V_O–H complex near the o-Hf0.5Zr0.5O2(100)/a-SiO2 interface, 0.3 Å from interface 2, on the orthorhombic Hf0.5Zr0.5O2 side by TASK (remark: one site in one model; shallow levels aren't counted; the passivant doesn't stay bonded at the defect; a nearby site is lower; a lower state of another sort isn't counted; includes a wider rearrangement of the stack; its depth differs with its charge) → stable charge with the Fermi level at the VBM of orthorhombic Hf0.5Zr0.5O2 3 e, stable charge with the Fermi level at the CBM of orthorhombic Hf0.5Zr0.5O2 1 e
O vacancy with 2 La in place of Hf and Zr beside it near the interface of orthorhombic Hf0.5Zr0.5O2(100) on amorphous Al2O3, distance from interface 1 into the amorphous Al2O3: 0.0 Å by HSE06 (remark: one site in one model; shallow levels aren't counted) → stable charge with the Fermi level at the VBM of orthorhombic Hf0.5Zr0.5O2 0.00 e, stable charge with the Fermi level at the CBM of orthorhombic Hf0.5Zr0.5O2 -2 e